Relaxed structures from a DFT study of these cases:
- C on O's site with added H near the interface of amorphous Al2O3 on amorphous InGa3Zn2O8
- C on O's site near the interface of amorphous Al2O3 on amorphous InGa3Zn2O8

They can include metastable forms and reference structures, such as a clean host or a free molecule. Learned potentials proposed many of the starting structures, and made any amorphous part.

A periodic cell (Al52CGa30HIn10O157Zn20, charge +7), relaxed in r2SCAN:
271
Lattice="11 0 0 0 11 0 0 0 25.3497" pbc="T T T"
Ga 8.491 3.794 0.121
In 2.505 3.872 0.142
O 0.378 10.098 0.247
O 7.799 9.284 0.263
Zn 7.33 0.24 0.631
Ga 9.61 9.28 0.733
Zn 3.655 1.021 0.859
O 9.204 5.422 0.853
Ga 3.248 7.283 1.02
In 0.068 6.378 1.112
O 6.39 6.854 1.101
Ga 5.572 4.999 1.177
O 5.702 3.093 1.312
O 3.664 5.48 1.324
O 1.553 8.002 1.324
O 9.074 2.856 1.588
Zn 0.001 3.112 1.614
O 0.418 1.182 1.728
O 2.899 2.698 1.931
Zn 8.258 6.657 1.943
Zn 1.404 10.067 1.896
O 9.008 10.639 2.034
O 9.835 7.952 2.115
O 6.265 0.379 2.245
O 4.306 8.133 2.357
O 0.686 4.739 2.491
O 3.06 10.942 2.53
Ga 5.957 2.104 2.823
Ga 10.19 0.648 3.012
Ga 5.767 7.17 3.002
Zn 2.63 4.415 3.076
O 5.896 5.308 3.069
Zn 8.606 3.727 3.189
In 7.362 9.995 3.326
O 7.452 7.902 3.352
Ga 4.027 9.632 3.42
Ga 2.785 1.698 3.596
O 0.329 10.083 3.604
Ga 10.515 8.408 3.747
O 9.034 5.485 3.872
O 0.738 7.047 3.91
O 7.229 2.703 3.993
Ga 10.896 5.407 4.035
O 4.582 2.059 4.056
O 9.848 2.052 4.159
O 5.526 9.87 4.436
O 1.772 3.004 4.473
O 3.223 5.343 4.768
O 8.576 10.826 4.825
Zn 5.147 5.124 4.869
O 3.168 8.811 4.914
Zn 2.343 7.08 4.987
O 5.706 7.097 5.096
Zn 1.675 10.087 5.05
O 2.805 0.654 5.249
Ga 8.056 1.6 5.183
In 7.853 6.718 5.217
O 9.545 8.106 5.28
Zn 10.968 2.857 5.479
Ga 4.687 1.205 5.727
O 0.283 4.835 5.738
Ga 5.136 8.756 5.954
O 6.504 4.417 6.149
O 6.536 1.145 6.233
In 2.394 4.048 6.3
In 8.887 9.634 6.506
O 0.523 10.559 6.569
O 9.122 2.257 6.681
Zn 10.573 6.445 6.67
O 1.155 7.513 6.717
H 9.651 1.468 6.888
O 4.003 2.634 6.857
O 4.621 10.594 6.906
Zn 1.889 0.972 7.012
O 8.741 6.226 7.036
O 6.862 9.015 6.993
O 0.968 2.66 7.3
C 6.347 4.688 7.365
O 4.362 8.138 7.618
Ga 0.743 9.095 7.615
Ga 6.395 10.813 7.641
O 5.486 5.578 7.752
O 2.732 5.329 7.935
O 8.359 0.058 8.034
Zn 2.66 7.218 7.993
O 9.998 8.968 8.247
O 7.044 4.136 8.309
In 7.944 2.222 8.536
Ga 3.796 9.902 8.507
Ga 4.284 2.065 8.578
O 3.008 0.692 8.73
Zn 8.751 5.302 8.71
O 5.988 1.392 8.841
O 2.144 9.053 8.773
Ga 0.217 2.792 8.999
In 5.958 7.791 8.979
Ga 4.143 5.127 9.063
O 9.502 3.483 9.302
O 0.005 0.908 9.403
O 5.537 9.866 9.399
Ga 9.518 10.751 9.52
O 10.301 6.271 9.656
O 7.724 7.089 9.746
Ga 9.428 7.854 9.667
O 4.041 3.438 9.765
O 4.449 6.613 10.089
Zn 1.677 0.259 10.176
O 1.161 3.895 10.15
O 8.174 0.919 10.378
Zn 6.232 0.335 10.566
O 9.586 9.345 10.725
Ga 2.688 3.507 11.122
In 10.442 4.878 11.191
O 2.814 10.045 11.156
O 2.381 1.732 11.639
Zn 7.664 6.789 11.822
In 9.228 1.644 11.931
O 5.418 1.179 12.046
Ga 4.315 6.582 11.99
O 3.57 4.793 12.124
O 8.48 5.085 12.104
O 10.702 0.144 12.166
O 10.564 3.059 12.213
Zn 3.783 0.329 12.258
O 5.906 7.491 12.283
Ga 2.109 9.071 12.521
Ga 9.877 9.402 12.674
Ga 1.123 1.071 12.889
O 0.462 8.277 12.871
O 8.335 8.357 12.884
O 3.168 7.656 12.975
O 0.371 5.306 13.072
O 6.371 3.567 13.477
Ga 6.326 1.688 13.572
Ga 6.636 8.647 13.639
O 2.105 10.645 13.64
O 8.182 1.388 13.653
Zn 4.508 4.225 13.749
Al 7.918 4.454 13.686
Al 10.939 3.755 13.883
Al 0.604 6.795 13.934
O 6.245 10.403 14.014
O 0.991 2.317 14.139
O 4.644 6.026 14.479
O 9.802 10.111 14.464
O 9.3 3.754 14.593
O 7.579 5.822 14.746
Al 3.521 7.361 14.827
O 1.99 6.441 15
Ga 9.194 0.738 15.089
O 10.339 7.16 15.084
O 3.425 9.113 15.195
O 5.491 1.599 15.279
O 3.371 3.663 15.34
O 6.16 7.902 15.269
Al 2.156 10.32 15.465
Al 5.989 6.095 15.631
Al 6.193 0.003 15.664
O 0.583 4.059 15.711
Al 10.149 8.87 15.685
Al 2.171 4.894 15.844
Al 8.819 6.547 15.831
Al 1.149 2.251 15.934
O 2.305 0.947 16.073
O 10.358 1.766 16.163
O 0.703 9.537 16.18
O 7.863 0.269 16.262
Al 4.73 2.936 16.268
O 8.609 8.289 16.312
Al 9.697 3.531 16.461
O 5.814 4.37 16.453
Al 6.924 8.432 16.849
O 5.667 9.809 16.816
O 9.051 5.165 16.913
O 3.948 7.324 16.866
Al 4.099 9.078 16.873
O 8.04 2.882 17.089
O 6.9 6.508 17.226
Al 7.335 4.51 17.401
O 2.868 10.081 17.546
O 2.316 5.186 17.555
Al 7.955 1.268 17.747
O 4.279 2.087 17.727
O 1.51 2.529 17.773
Al 2.701 0.993 17.955
Al 1.104 9.524 17.976
Al 2.85 6.772 18.153
O 10.369 3.512 18.305
O 1.431 7.796 18.304
O 6.497 0.688 18.501
O 1.003 0.219 18.637
Al 1.264 4.202 18.634
O 7.089 8.635 18.598
O 10.382 9.122 18.565
O 9.378 0.839 18.692
Al 10.944 1.777 18.651
Al 7.405 6.892 18.995
O 7.572 4.753 19.144
O 9.148 6.763 19.114
Al 9.521 4.969 19.194
Al 10.83 7.442 19.212
Al 5.089 1.614 19.282
O 0.318 5.592 19.343
Al 6.439 10.109 19.495
Al 9.505 10.268 19.583
O 3.429 0.871 19.683
O 3.677 6.664 19.68
O 4.826 9.3 19.711
O 2.316 4.04 20.103
O 5.935 2.924 20.245
O 6.162 6.494 20.187
O 0.629 1.951 20.301
O 7.977 10.129 20.434
Al 1.128 0.186 20.559
Al 6.241 4.731 20.581
O 5.656 0.433 20.741
Al 5.018 7.798 20.694
O 2.205 9.722 20.656
Al 3.121 5.47 20.832
Al 3.899 10.448 20.76
O 9.683 4.635 20.921
O 0.138 7.615 20.927
O 10.529 10.513 20.943
Al 1.581 2.961 21.334
Al 6.549 1.757 21.522
Al 0.193 5.758 21.451
O 4.567 4.763 21.597
Al 1.794 8.143 21.611
O 1.928 6.277 21.788
O 3.704 8.057 21.94
O 6.254 8.548 21.867
O 8.254 2.138 21.96
Al 8.751 3.865 22.138
O 7.208 4.775 22.137
Al 7.672 9.501 22.061
O 2.958 2.405 22.335
O 1.192 0.497 22.381
O 0.741 4.05 22.35
O 4.011 10.801 22.638
Al 4.334 3.417 22.708
Al 10.763 10.254 22.677
O 9.243 9.072 22.797
O 5.744 2.397 22.951
O 7.164 10.986 23.049
O 10.36 6.019 23.055
O 1.011 8.963 23.09
Al 2.675 0.831 23.16
Al 8.484 1.234 23.501
Al 9.528 7.46 23.518
Al 4.357 7.98 23.544
Al 6.762 5.69 23.583
Al 5.455 10.747 23.694
O 9.358 3.723 23.815
O 10.059 0.535 23.933
Al 0.041 4.452 23.889
O 5.372 6.637 24.019
O 7.876 7.011 24.006
O 5.421 9.145 24.434
O 4.239 3.604 24.471
O 2.97 8 24.679
Al 5.858 2.611 24.829
Al 1.206 8.577 24.799
O 2.26 0.822 24.863
O 7.626 1.899 24.91
O 6.752 4.443 24.923
O 5.194 0.886 25.048
O 0.573 2.882 25.029
O 1.154 5.371 25.002
O 10.468 7.88 24.975
Al 6.676 7.969 24.993
Al 0.464 0.996 25.181

A periodic cell (Al52CGa30HIn10O157Zn20, charge +5), relaxed in r2SCAN:
271
Lattice="11 0 0 0 11 0 0 0 25.3497" pbc="T T T"
Ga 8.474 3.722 0.081
O 7.828 9.264 0.25
O 0.326 10.038 0.236
In 2.484 3.891 0.32
Zn 7.454 0.244 0.614
O 9.197 5.365 0.641
Zn 3.648 0.851 0.782
Ga 9.615 9.195 0.785
Ga 5.543 4.982 1.001
In 0.039 6.267 1.035
Ga 3.184 7.265 0.979
O 3.733 5.524 1.118
O 6.536 6.776 1.082
O 5.767 3.117 1.281
O 1.484 7.9 1.303
O 8.981 2.825 1.608
Zn 10.915 2.983 1.581
O 0.353 1.076 1.72
O 2.964 2.439 1.739
Zn 1.333 10.149 1.894
Zn 8.341 6.396 2.025
O 9.794 7.826 2.135
O 9.019 10.606 2.051
O 6.344 0.419 2.18
O 0.665 4.624 2.252
O 4.301 8.096 2.286
O 3.056 10.827 2.43
Ga 6.049 2.123 2.778
Ga 5.775 7.131 2.786
Ga 10.154 0.626 3.138
O 5.571 5.325 3.053
Zn 8.845 3.712 3.304
In 7.386 10.061 3.334
Ga 3.95 9.558 3.365
Ga 2.843 1.957 3.484
O 7.231 7.978 3.51
O 0.242 9.922 3.58
O 8.853 5.562 3.725
Ga 10.623 8.117 3.735
Zn 4.023 4.718 3.901
O 4.652 2.074 4.021
O 7.324 2.695 3.972
Ga 0.916 4.911 3.999
O 10.267 2.233 4.102
O 0.895 6.806 4.068
O 2.401 3.668 4.271
O 5.453 10.032 4.325
O 8.699 0.049 4.752
O 3.044 8.911 4.851
Zn 1.605 10.195 4.925
O 2.618 0.853 5.08
In 7.863 6.704 5.173
Zn 2.325 7.238 5.314
O 9.639 8.038 5.309
Ga 7.869 1.653 5.35
O 3.398 5.663 5.526
Ga 4.567 1.069 5.63
C 6.658 4.554 5.607
O 5.783 7.184 5.68
O 0.412 4.676 5.771
Zn 10.519 2.895 5.911
Ga 5.536 8.998 5.862
O 6.362 1.026 6.207
O 5.845 4.006 6.169
In 9.195 9.824 6.449
Zn 10.639 6.381 6.478
O 8.697 2.733 6.603
In 2.472 4.037 6.584
O 0.516 10.336 6.566
O 7.142 9.295 6.754
O 3.82 2.381 6.86
O 8.814 5.963 6.945
Zn 4.591 6.419 6.941
O 4.598 10.292 6.894
H 8.687 5.004 6.999
Zn 1.798 0.87 7.051
O 1.33 7.169 7.116
O 0.917 2.592 7.341
Ga 0.749 8.86 7.67
Ga 6.524 10.778 7.74
O 8.48 0.162 8.048
O 3.698 5.162 8.149
O 9.967 8.628 8.069
O 4.326 7.841 8.43
In 7.836 2.435 8.507
Ga 4.272 1.874 8.552
Ga 3.817 9.704 8.55
O 3.027 0.515 8.657
O 6.023 1.358 8.776
Zn 2.574 6.894 8.827
O 2.015 9.141 8.896
O 6.805 4.255 9.028
Ga 0.164 2.624 9.079
O 0.07 0.768 9.384
Ga 5.051 4.64 9.404
O 5.614 9.956 9.424
O 9.472 3.197 9.562
Ga 9.332 7.802 9.597
Ga 9.438 10.879 9.661
O 10.049 6.13 9.792
O 4.199 3.068 9.928
O 1.374 3.786 9.896
Zn 8.268 5.119 10.031
O 7.644 7.177 9.963
In 5.728 7.955 10.134
Zn 1.725 10.952 10.094
O 8.084 0.93 10.5
Zn 6.163 0.464 10.633
O 4.917 6.003 10.63
O 9.669 9.32 10.637
O 2.005 6.727 10.72
Ga 2.707 3.11 11.022
In 0.287 5.21 11.088
O 2.987 9.771 11.109
O 2.249 1.421 11.479
In 9.235 2.058 11.756
Ga 3.503 6.078 11.79
Ga 2.033 8.421 11.823
O 8.219 5.091 12.041
O 10.512 0.319 12.105
O 10.7 3.373 12.066
Zn 7.705 6.942 12.104
O 5.229 1.064 12.153
O 5.993 8.049 12.187
O 3.17 4.346 12.297
Zn 3.675 0.026 12.463
Ga 9.919 9.542 12.62
O 0.465 8.312 12.809
Ga 1.042 1.012 12.85
O 3.2 7.481 12.924
O 0.463 5.476 13.146
O 8.455 8.473 13.059
O 8.224 1.562 13.528
O 6.311 3.514 13.477
Ga 6.312 1.603 13.573
O 2.072 10.684 13.569
Al 7.847 4.436 13.653
Ga 6.703 8.888 13.666
Al 10.979 3.866 13.798
Zn 4.492 4.156 13.76
O 0.952 2.355 14.038
Al 0.634 6.953 14.026
O 6.364 10.608 14.141
O 9.895 10.245 14.446
O 9.329 3.84 14.507
O 4.619 5.958 14.501
O 7.565 5.852 14.697
Al 3.59 7.392 14.723
Ga 9.213 0.875 14.967
O 2.025 6.555 15.067
O 10.338 7.258 15.127
O 3.448 9.14 15.131
O 6.117 7.951 15.191
O 5.517 1.683 15.346
Al 2.127 10.332 15.303
O 3.327 3.652 15.379
Al 5.978 6.126 15.594
O 0.612 4.12 15.655
Al 10.12 8.985 15.676
Al 6.249 0.15 15.816
Al 1.204 2.3 15.839
Al 2.193 4.963 15.831
Al 8.793 6.623 15.795
O 2.291 0.929 16.029
O 10.392 1.844 16.107
O 0.74 9.537 16.134
O 7.961 0.367 16.238
O 8.555 8.388 16.235
Al 4.723 2.992 16.291
Al 9.756 3.599 16.389
O 5.817 4.415 16.466
O 9.076 5.222 16.85
Al 6.884 8.455 16.806
Al 4.099 9.121 16.801
O 5.677 9.845 16.803
O 4.03 7.373 16.882
O 8.088 2.945 17.042
O 6.941 6.554 17.155
Al 7.37 4.551 17.348
O 2.359 5.224 17.545
O 2.912 10.096 17.565
Al 8.02 1.342 17.723
O 4.269 2.109 17.724
O 1.537 2.555 17.717
Al 2.705 0.99 17.903
Al 1.148 9.538 17.914
Al 2.902 6.814 18.135
O 10.403 3.555 18.25
O 1.466 7.819 18.284
O 6.523 0.728 18.413
O 10.402 9.139 18.495
O 1.017 0.23 18.583
Al 10.985 1.81 18.577
Al 1.298 4.225 18.6
O 7.087 8.645 18.556
O 9.417 0.882 18.671
Al 7.425 6.91 18.957
O 7.591 4.8 19.089
Al 9.551 4.999 19.141
O 9.172 6.794 19.069
Al 10.864 7.462 19.177
Al 5.093 1.633 19.251
O 0.344 5.614 19.305
Al 6.455 10.132 19.443
Al 9.531 10.288 19.523
O 3.428 0.881 19.661
O 3.691 6.68 19.681
O 4.853 9.317 19.707
O 2.339 4.05 20.078
O 6.171 6.507 20.146
O 0.651 1.959 20.238
O 5.943 2.957 20.191
O 8 10.144 20.372
Al 1.147 0.188 20.5
Al 6.25 4.748 20.544
O 2.221 9.71 20.625
O 5.688 0.47 20.669
Al 5.039 7.814 20.684
Al 3.903 10.458 20.721
Al 3.134 5.478 20.825
O 9.694 4.636 20.857
O 0.153 7.616 20.898
O 10.55 10.502 20.887
Al 1.602 2.947 21.293
Al 0.199 5.745 21.43
Al 6.542 1.795 21.485
O 4.574 4.772 21.607
Al 1.806 8.141 21.595
O 1.93 6.274 21.776
O 6.293 8.552 21.825
O 8.251 2.149 21.885
O 3.728 8.042 21.942
Al 7.706 9.511 22.007
Al 8.775 3.872 22.087
O 7.234 4.79 22.079
O 1.21 0.493 22.305
O 2.965 2.396 22.309
O 0.73 4.025 22.292
Al 10.777 10.243 22.626
O 4.044 10.801 22.583
Al 4.304 3.435 22.741
O 9.264 9.051 22.739
O 5.735 2.421 22.914
O 10.328 5.966 23.013
O 7.191 10.993 22.992
Al 2.681 0.807 23.118
O 1.007 8.952 23.071
Al 8.517 1.267 23.437
Al 6.766 5.688 23.527
Al 9.537 7.435 23.477
Al 4.351 7.97 23.559
Al 5.491 10.724 23.648
O 9.366 3.615 23.753
O 10.071 0.518 23.867
Al 0.058 4.358 23.865
O 7.872 7.015 23.93
O 5.383 6.629 24.033
O 5.459 9.125 24.403
O 4.199 3.556 24.501
O 2.956 8.058 24.669
O 2.22 0.673 24.792
Al 5.83 2.576 24.799
O 6.74 4.416 24.827
Al 1.171 8.559 24.793
O 7.629 1.881 24.857
O 1.177 5.32 24.909
O 5.199 0.855 24.986
O 0.565 2.81 25.006
O 10.448 7.833 24.95
Al 6.729 7.959 24.963
Al 0.457 0.941 25.152

A periodic cell (Al52CGa30HIn10O157Zn20, charge +7), relaxed in HSE06:
271
Lattice="11 0 0 0 11 0 0 0 25.3497" pbc="T T T"
Ga 8.475 3.801 0.102
In 2.505 3.882 0.142
O 7.81 9.285 0.207
O 0.36 10.086 0.227
Zn 7.355 0.238 0.662
Ga 9.605 9.286 0.714
Zn 3.629 1.009 0.857
O 9.174 5.417 0.905
Ga 3.242 7.3 1.029
In 0.054 6.365 1.1
O 6.379 6.89 1.069
Ga 5.556 5.029 1.17
O 5.673 3.123 1.293
O 3.664 5.495 1.287
O 1.536 7.986 1.307
O 9.072 2.867 1.557
Zn 0.004 3.094 1.615
O 0.375 1.155 1.712
O 2.872 2.691 1.916
Zn 8.242 6.751 1.887
Zn 1.372 10.134 1.886
O 8.977 10.635 2.014
O 9.847 7.959 2.087
O 6.283 0.408 2.269
O 4.293 8.13 2.386
O 0.682 4.736 2.493
O 3.056 10.934 2.564
Ga 5.95 2.136 2.799
Ga 10.128 0.662 3.021
Ga 5.797 7.22 2.977
Zn 8.573 3.882 3.062
Zn 2.623 4.386 3.1
O 5.881 5.374 3.056
O 7.455 7.967 3.328
In 7.345 10.05 3.393
Ga 3.987 9.597 3.497
Ga 2.792 1.675 3.592
O 0.291 10.108 3.587
Ga 10.531 8.408 3.713
O 7.222 2.843 3.89
O 9.061 5.535 3.919
O 0.721 7.038 3.917
O 4.576 2.041 4.026
Ga 10.905 5.397 4.046
O 9.894 2.137 4.127
O 1.812 2.982 4.482
O 5.513 9.809 4.474
O 8.636 0.009 4.731
O 3.277 5.34 4.77
Zn 5.228 5.186 4.899
Zn 2.354 7.06 4.935
O 3.033 8.82 4.885
Zn 1.623 10.112 5.035
Ga 8.098 1.792 5.087
O 5.855 7.117 5.195
O 9.549 8.255 5.248
O 2.815 0.642 5.292
In 7.971 6.833 5.257
Zn 10.983 2.82 5.532
Ga 4.681 1.226 5.703
O 0.359 4.807 5.723
O 6.558 1.259 6.061
Ga 5.445 8.759 6.097
O 6.56 4.453 6.211
In 2.435 4.046 6.287
H 8.628 3.737 6.38
In 9.19 9.905 6.418
O 8.9 2.816 6.525
O 0.474 10.511 6.579
Zn 10.71 6.319 6.795
O 1.19 7.499 6.764
O 4.027 2.639 6.85
O 7.127 9.282 6.856
O 4.772 10.636 6.935
Zn 1.895 0.955 7.039
O 8.863 6.132 7.001
O 0.991 2.649 7.304
C 6.302 4.687 7.415
Ga 6.601 10.993 7.424
O 5.324 5.431 7.738
Ga 0.788 9.059 7.657
O 4.609 8.171 7.759
O 8.546 0.313 7.91
O 2.674 5.364 7.923
Zn 2.851 7.275 7.87
O 10.035 9.068 8.312
O 7.029 4.219 8.39
In 8.058 2.343 8.505
Ga 3.931 9.944 8.487
Ga 4.354 2.057 8.553
O 3.071 0.702 8.722
O 6.095 1.405 8.742
O 2.269 9.101 8.689
Zn 8.663 5.437 8.777
Ga 0.264 2.805 9.007
Ga 4.042 5.085 9.082
O 9.579 3.561 9.286
O 0.081 0.935 9.442
Ga 9.578 10.811 9.461
O 10.237 6.346 9.734
In 5.771 7.88 9.675
Ga 9.383 7.943 9.697
O 5.415 9.903 9.687
O 4.026 3.391 9.769
O 7.688 7.147 9.794
Zn 1.742 0.237 10.163
O 1.197 3.889 10.185
O 4.299 6.496 10.225
O 8.249 0.992 10.327
Zn 6.337 0.434 10.511
O 9.495 9.439 10.743
Ga 2.7 3.435 11.153
In 10.45 4.872 11.183
O 2.761 9.99 11.214
O 2.41 1.669 11.671
In 9.277 1.596 11.943
Zn 7.713 6.756 11.887
O 5.466 1.18 12.026
Zn 3.87 0.258 12.117
O 8.475 5.043 12.111
O 5.862 7.527 12.145
O 10.731 0.12 12.213
O 10.541 3.065 12.209
O 3.554 4.682 12.207
Ga 4.26 6.466 12.151
Ga 2.075 9.044 12.593
Ga 9.87 9.397 12.682
Ga 1.177 1.003 12.936
O 0.424 8.236 12.883
O 8.306 8.353 12.884
O 3.128 7.623 13.035
O 0.35 5.285 13.084
O 6.384 3.525 13.501
O 8.191 1.339 13.636
Ga 6.338 1.647 13.577
Ga 6.614 8.655 13.612
Al 7.927 4.405 13.687
O 2.058 10.571 13.72
Zn 4.518 4.132 13.803
Al 10.927 3.723 13.876
Al 0.59 6.761 13.953
O 6.214 10.396 14.016
O 0.977 2.286 14.141
O 4.66 6.026 14.388
O 9.777 10.073 14.478
O 9.294 3.708 14.6
O 7.588 5.797 14.719
Al 3.499 7.327 14.872
O 1.979 6.389 15.02
Ga 9.178 0.703 15.092
O 10.33 7.13 15.105
O 6.161 7.873 15.229
O 3.415 9.073 15.231
O 5.483 1.576 15.285
O 3.372 3.647 15.375
Al 2.147 10.281 15.525
Al 5.999 6.068 15.585
O 0.564 4.018 15.717
Al 10.139 8.838 15.694
Al 6.169 10.978 15.675
Al 8.801 6.521 15.839
Al 1.118 2.214 15.94
Al 2.142 4.846 15.865
O 2.285 0.925 16.095
O 10.336 1.733 16.165
O 0.678 9.506 16.208
O 7.84 0.249 16.258
Al 4.727 2.904 16.289
O 8.597 8.262 16.314
O 5.809 4.352 16.423
Al 9.683 3.495 16.463
Al 6.911 8.394 16.839
O 5.655 9.76 16.803
O 9.032 5.129 16.9
O 3.932 7.275 16.859
Al 4.086 9.038 16.902
O 8.022 2.854 17.097
O 6.893 6.482 17.189
Al 7.325 4.485 17.384
O 2.845 10.052 17.541
O 2.285 5.156 17.566
Al 7.939 1.237 17.749
O 4.271 2.063 17.742
O 1.487 2.505 17.78
Al 2.681 0.977 17.967
Al 1.084 9.495 17.997
Al 2.824 6.737 18.156
O 10.352 3.491 18.308
O 1.415 7.77 18.313
O 6.481 0.647 18.492
O 0.99 0.196 18.644
Al 1.234 4.174 18.645
O 7.055 8.585 18.591
O 10.371 9.096 18.581
O 9.369 0.817 18.683
Al 10.931 1.755 18.654
Al 7.385 6.847 18.985
O 7.547 4.743 19.126
O 9.131 6.735 19.095
Al 9.502 4.948 19.194
Al 10.811 7.415 19.218
Al 5.083 1.574 19.291
O 0.297 5.568 19.349
Al 6.423 10.066 19.496
Al 9.504 10.255 19.583
O 3.417 0.84 19.682
O 3.661 6.639 19.672
O 4.796 9.277 19.684
O 2.295 4.023 20.103
O 5.934 2.888 20.247
O 6.137 6.459 20.176
O 0.621 1.932 20.299
O 7.972 10.113 20.409
Al 1.118 0.169 20.564
Al 6.218 4.699 20.582
O 5.644 0.402 20.732
Al 5.008 7.778 20.678
O 2.186 9.701 20.654
Al 3.105 5.451 20.827
Al 3.884 10.416 20.76
O 9.657 4.622 20.917
O 0.119 7.59 20.93
O 10.517 10.505 20.945
Al 1.565 2.944 21.333
Al 0.18 5.737 21.449
Al 6.544 1.718 21.529
O 4.547 4.729 21.581
Al 1.775 8.125 21.61
O 1.917 6.264 21.779
O 6.256 8.55 21.805
O 3.698 8.049 21.927
O 8.241 2.136 21.962
Al 7.665 9.5 22.04
Al 8.732 3.861 22.14
O 7.187 4.761 22.132
O 2.935 2.386 22.331
O 0.722 4.039 22.336
O 1.179 0.479 22.379
O 3.997 10.794 22.63
Al 4.318 3.388 22.696
Al 10.751 10.242 22.679
O 9.23 9.065 22.781
O 5.721 2.366 22.946
O 10.347 6.001 23.047
O 7.147 10.998 23.008
O 0.995 8.943 23.088
Al 2.659 0.814 23.158
Al 8.469 1.233 23.498
Al 9.529 7.454 23.5
Al 4.342 7.992 23.535
Al 6.749 5.69 23.57
Al 5.445 10.771 23.684
O 9.349 3.719 23.811
O 10.043 0.532 23.922
Al 0.037 4.432 23.881
O 5.373 6.657 23.988
O 7.874 7.004 23.978
O 4.216 3.59 24.449
O 5.427 9.156 24.39
O 2.973 8.018 24.684
Al 5.835 2.609 24.826
Al 1.195 8.566 24.802
O 2.24 0.795 24.857
O 7.602 1.891 24.901
O 6.739 4.453 24.912
Al 6.676 7.982 24.948
O 5.173 0.886 25.049
O 0.578 2.872 25.019
O 1.132 5.35 25.002
O 10.459 7.865 24.961
Al 0.446 0.993 25.168
